{"compound": "alpha-aluminium oxide", "system": "In_Al, charge -1, spin 1/2, about C3 symmetry, nucleus: Al with 6 O at 1.85 to 1.99 Å, 4.84 Å from the atom with the most spin, mean of 3 alike", "method": "PBEsol on HSE06 geometries", "remark": "this charge is never the stable one", "quadrupole coupling eQVzz/h of ²⁷Al [MHz]": 2.30, "net spin on the atom (in its Voronoi cell) [electrons]": 0.003}